Computed values

Task: estimate the HSE06 result for Mn3Ga2Al (Cmmm) (+4.5% shear strain between [010] and [001]) (remark: doubtful).
Answer: energy relative to the unstrained cell 4.078 meV/atom and shear stress 1.627 GPa

Task: estimate the r²SCAN result for Ga2AlP2As (P3m1) (+3.6% biaxial strain in the (0001) plane).
Answer: energy relative to the unstrained cell 30.07 meV/atom and mean in-plane stress, positive in tension 6.049 GPa

Q: What does LDA give for MgAl2SnO6 (R3) (+1.5% biaxial strain in the (0001) plane)?
A: The energy relative to the unstrained cell is 6.220 meV/atom and the mean in-plane stress, positive in tension is 6.845 GPa.

Task: estimate the PBEsol+D3(BJ) result for In3GaPSb3 (Pm) (+4.5% shear strain between [001] and [010]).
Answer: energy relative to the unstrained cell 4.690 meV/atom and shear stress 1.142 GPa

Q: What does r²SCAN give for Zn3S2Te (P3m1) (-1% biaxial strain in the (0001) plane)?
A: The energy relative to the unstrained cell is 2.059 meV/atom and the mean in-plane stress, positive in tension is -1.410 GPa.

Q: What does MACE-MPA-0+D3(BJ) (machine-learned potential) give for ZnAl2SnO6 (P-3m1) (+0.8% biaxial strain in the (0001) plane)?
A: The energy relative to the unstrained cell is 1.386 meV/atom and the mean in-plane stress, positive in tension is 2.436 GPa.

Task: estimate the r²SCAN result for wurtzite SiC (+3.6% shear strain between [11-20] and [1-100]).
Answer: energy relative to the unstrained cell 8.965 meV/atom and shear stress 7.724 GPa

Q: What does PET-OMAD-S+D3(BJ) (machine-learned potential) give for Al2BAs3 (I-4m2) (+1.5% biaxial strain in the (001) plane, other dimensions held)?
A: The energy relative to the unstrained cell is 4.826 meV/atom and the mean in-plane stress, positive in tension is 2.604 GPa.

Q: What does SevenNet-0+D3(BJ) (machine-learned potential) give for CdHgS2 (I-42d) (+1% biaxial strain in the (100) plane)?
A: The energy relative to the unstrained cell is 0.380 meV/atom and the mean in-plane stress, positive in tension is 0.236 GPa.

Task: estimate the LDA result for ZrTiPt2Si2 (P-4m2) (-1.5% biaxial strain in the (001) plane).
Answer: energy relative to the unstrained cell 5.938 meV/atom and mean in-plane stress, positive in tension -3.528 GPa

Task: estimate the PBEsol result for Al3NP2 (P3m1) (-1% biaxial strain in the (0001) plane).
Answer: energy relative to the unstrained cell 2.126 meV/atom and mean in-plane stress, positive in tension -2.011 GPa

Q: What does r²SCAN+D4 give for CdMg4S4Se (I-4m2) (-4.5% biaxial strain in the (110) plane)?
A: The energy relative to the unstrained cell is 17.79 meV/atom and the mean in-plane stress, positive in tension is -2.841 GPa.